crystal; system; method; remark; H binding energy (positive if bound) relative to interstitial H 7.3 Å into In0.5Ga0.5As, Fermi level at the In0.5Ga0.5As VBM [eV]; E_b (positive = bound) vs. H_i at 7.3 Å depth in In0.5Ga0.5As, E_F = (E_V + E_C)/2 of In0.5Ga0.5As [eV]; hydrogen binding energy (> 0 if bound) relative to the interstitial 7.3 Å within In0.5Ga0.5As, E_F at the CBM of In0.5Ga0.5As [eV]
C on Ga's site with added H near the interface of Al2O3 on cation-terminated In0.5Ga0.5As(001); 2.9 Å into the In0.5Ga0.5As from interface 1, its upper cation-terminated (001) face against Al2O3; r²SCAN; "one site in one model; includes a wider rearrangement of the stack; the defect moves or rebonds away from this site; not checked against measurements"; 1.84; 2.03; 2.22